Simulation summary

NbS2 in R3m was studied in vdW-DF2, where its D(E) averaged from about 0.2 eV below to about 0.2 eV above EF equals 0.843 states/eV per atom.
The (100) surface plane of Co5Ag3 in Imm2, orthorhombic (t_film = 3.9 Å) was studied in DFT (PBEsol), where its D(E) averaged from about 0.2 eV below to about 0.2 eV above EF equals 1.141 states/eV per atom, its near-EF spin polarization equals -77.32 % and its largest local spin magnetic moment μ_spin equals 1.918 μ_B.
Within optB88-vdW, a (100) thin film of Y2HfGa2 (slab thickness of about 14 Å, surface indexed in the ordered cell) is found to have a D(E) averaged from about 0.2 eV below to about 0.2 eV above EF of 1.065 states/eV per atom.
An isolated sheet of vanadium(IV) selenide (VSe2) in R3m, rhombohedral (2 layers thick) was studied in LDA+SOC, where its D(E) averaged from about 0.2 eV below to about 0.2 eV above EF equals 0.610 states/eV per atom, its largest local spin magnetic moment μ_spin equals 0.758 μ_B and its largest absolute orbital contribution to an atom's magnetic moment equals 0.013 μ_B.
The (100) surface plane of ScMo5 in Cmmm, orthorhombic (t_film = 11.1 Å) was studied in hybrid DFT (HSE06), where its D(E) averaged from about 0.2 eV below to about 0.2 eV above EF equals 0.585 states/eV per atom.
SrCaPtAu in F-43m was studied in hybrid DFT (HSE06), where its D(E) averaged from about 0.2 eV below to about 0.2 eV above EF equals 0.389 states/eV per atom and its average vF equals 8.073 10⁵ m/s.
The (100) surface plane of MnFe7 in Cmmm, orthorhombic (t_film = 5.6 Å) was studied in HSE12s, where its D(E) averaged from about 0.2 eV below to about 0.2 eV above EF equals 0.242 states/eV per atom, its near-EF spin polarization equals -2.80 % and its largest local spin magnetic moment μ_spin equals 4.245 μ_B.
Within WC, a (0001) thin film of ordered GaP0.5As0.5 (thickness of about 13 Å, with substitution of the outermost Ga by Al) is found to have a D(E) averaged from about 0.2 eV below to about 0.2 eV above EF of 0.621 states/eV per atom.
Within rev-vdW-DF2, the (100) surface plane of Pd8SnAs2 in P-1, triclinic (t_film = 4.5 Å) is found to have a D(E) averaged from about 0.2 eV below to about 0.2 eV above EF of 0.418 states/eV per atom.
The (001) surface of Pd4Al in P213 (13.2 Å film) was studied in DFT-LDA, where its D(E) averaged from about 0.2 eV below to about 0.2 eV above EF equals 0.560 states/eV per atom.
A (100) thin film of LaRhPdSbAs (slab thickness of about 9 Å, surface indexed in the ordered cell) was studied in HSE03, where its D(E) averaged from about 0.2 eV below to about 0.2 eV above EF equals 0.468 states/eV per atom.
Within hybrid DFT (HSE06), the (010) surface plane of Mg2Ir2Al in Immm, orthorhombic (t_film = 5.6 Å) (remark: doubtful) is found to have a D(E) averaged from about 0.2 eV below to about 0.2 eV above EF of 0.205 states/eV per atom.
Within r2SCAN+SOC, the (010) surface plane of Ba2N2F in C2/c, monoclinic (t_film = 6.2 Å) is found to have a D(E) averaged from about 0.2 eV below to about 0.2 eV above EF of 0.572 states/eV per atom.
Within DFT (r2SCAN), the (100) surface plane of Mg2Zn3Al2 in C2/m, monoclinic (t_film = 9.1 Å) is found to have a D(E) averaged from about 0.2 eV below to about 0.2 eV above EF of 0.257 states/eV per atom.
Within hybrid DFT (HSE06), YCuZn in P-62m, hexagonal is found to have a D(E) averaged from about 0.2 eV below to about 0.2 eV above EF of 0.540 states/eV per atom.
Within hybrid DFT (HSE06), TiNb2Ru3 in P-3m1, trigonal is found to have a D(E) averaged from about 0.2 eV below to about 0.2 eV above EF of 0.863 states/eV per atom.